the reactant complex of the gas-phase reaction HfI4 + Si(NH2)(OSiH3)3 → Hf(NHSi(OSiH3)3)I3 + HI, singlet; second reactant: a molecular model of an amino group on oxide; surface modeled: silicon oxynitride
functional: r²SCAN-D4//ωB97X-D3(BJ)
remark: not checked against measurements
enthalpy change from the free reactants at 298 K: -96.9 kJ mol⁻¹

the reactant complex of the gas-phase reaction HfCp2Cl2 + SiF(OH)(OSiH3)2 → Hf(OSiF(OSiH3)2)CpCl2 + CpH, singlet; second reactant: a molecular model of a silanol beside a fluoride; surface modeled: silica
functional: PBE0-D3(BJ)//ωB97X-D3(BJ)
remark: not checked against measurements
enthalpy change from the free reactants at 298 K: -43.4 kJ mol⁻¹

association complex formed by PtCl2(CO)2 and SiH2I2 in the gas phase before they exchange ligands to yield PtClI(CO)2 and SiH2ClI, spin-zero state
functional: r²SCAN-D4//ωB97X-D3(BJ)
remark: not checked against measurements
enthalpy change from the free reactants at 298 K: -15.4 kJ mol⁻¹

product complex of the gas-phase reaction Hf(CH3)2Cp2 + SiH(OSiH3)3 → Hf(Si(OSiH3)3)(CH3)2Cp + CpH, singlet; second reactant: a molecular model of a hydride; surface modeled: silica
functional: r²SCAN-D4//ωB97X-D3(BJ)
remark: not checked against measurements
enthalpy change from the free reactants at 298 K: 184.6 kJ mol⁻¹

reactant complex of the gas-phase reaction Hf(MeCp)2(CH3)2 + HOSiH2OSiH2OH → Hf(OSiH2OSiH2OH)(MeCp)(CH3)2 + MeCpH, singlet; path: direct proton transfer from the second OH; second reactant: a molecular model of a pair of neighbouring silanols; surface modeled: silica; MeCpH: 1-methylcyclopentadiene
functional: PW6B95-D3(BJ)//ωB97X-D3(BJ)
remark: not checked against measurements
enthalpy change from the free reactants at 298 K: -33.8 kJ mol⁻¹

post-reaction complex of the abstraction PtCl2(CO)2 + H → PtCl(CO)2 + HCl in the gas phase, total electron spin 1/2
functional: ωB97M-V//ωB97X-D3(BJ)
remark: not checked against measurements; strong spin-orbit coupling is left out
enthalpy change from the free reactants at 298 K: -127.5 kJ mol⁻¹

intermediate minimum on the potential energy surface for the gas-phase ligand exchange MoO2F2 + AlI3 → MoO2FI + AlFI2, on the singlet surface, new bonds made with the old ones still present
functional: ωB97M-V//ωB97X-D3(BJ)
remark: not checked against measurements
enthalpy change from the free reactants at 298 K: -97.0 kJ mol⁻¹

the product complex of the gas-phase protolysis Ti(N(CH3)2)4 + HCl → Ti(N(CH3)2)3Cl + HN(CH3)2, singlet
functional: ωB97M-V//ωB97X-D3(BJ)
remark: not checked against measurements
enthalpy change from the free reactants at 298 K: -139.0 kJ mol⁻¹

intermediate in the mechanism of Rh(SiHCl2)(PF3)2 + HCl formation from RhCl(PF3)2 + SiH2Cl2 by vapor-phase silylation, multiplicity 1, with Rh–Cl (breaking) and Rh–Si (forming) as its only reacting bonds
functional: PBE0-D3(BJ)//ωB97X-D3(BJ)
remark: not checked against measurements
enthalpy change from the free reactants at 298 K: -102.6 kJ mol⁻¹

reactant complex of the gas-phase oxidative addition Rh(acac)(CO) + CH3CH2I → Rh(C2H5)(acac)I(CO), singlet; acac: acetylacetonate
functional: r²SCAN-D4//ωB97X-D3(BJ)
remark: not checked against measurements
enthalpy change from the free reactants at 298 K: -121.9 kJ mol⁻¹

an intermediate of the gas-phase ligand exchange ZrF4 + AlH(CH3)2 → ZrHF3 + Al(CH3)2F, singlet, with both the old and the new bonds
functional: PW6B95-D3(BJ)//ωB97X-D3(BJ)
remark: not checked against measurements
enthalpy change from the free reactants at 298 K: -118.3 kJ mol⁻¹

the reactant complex of the gas-phase reaction Hf(CH3O)(MeCp)2(CH3) + C6H5OH → Hf(OC6H5)(MeCp)2(CH3) + CH3OH, singlet; second reactant: a molecular model of a phenolic hydroxyl; surface modeled: an oxidised carbon mask, or a resist
functional: PBE0-D3(BJ)//ωB97X-D3(BJ)
remark: not checked against measurements
enthalpy change from the free reactants at 298 K: -41.6 kJ mol⁻¹